DFT results

1. a-SiO$_2$ (4.1 OH/nm²), F atom (bonded to Si of the surface; one of 2 alike) of reacted NF3 (split into FNO (with O from the slab, with no bond to the surface) and 2 × F (on Si)), adsorbed at a surface density of 0.69 × 10¹⁴ per cm²: r2SCAN on r2SCAN+rVV10 geometries (remark: one small patch, and a learned potential made the glass; the surface is metastable, as it has a lower form; other products may be lower) ground-state Bader charge of F -0.84 e, Bader charge on F in the core-hole state, including the charge of the hole 0.00 e, number of electrons gained by the adsorbate on core-hole formation from Bader analysis, which overestimates the charge transfer 0.18, initial-state F 1s CLS range over like atoms (max − min) 0.10 eV
2. a-Al$_2$O$_3$ (7.2 OH/nm²), F atom (in a molecule with no bond to the surface; bonded to H; accepting 2 H bonds from O, donating an H bond to O) of intact adsorbed HF, adsorbed at a surface density of 0.90 × 10¹⁴ per cm²: r2SCAN on r2SCAN+rVV10 geometries (remark: one small patch, and a learned potential made the glass; the surface is metastable, as it has a lower form; at best metastable, as a reacted form is lower) ground-state Bader charge of F -0.81 e, Bader charge on F in the core-hole state, including the charge of the hole 0.01 e, number of electrons gained by the adsorbate on core-hole formation from Bader analysis, which overestimates the charge transfer 0.18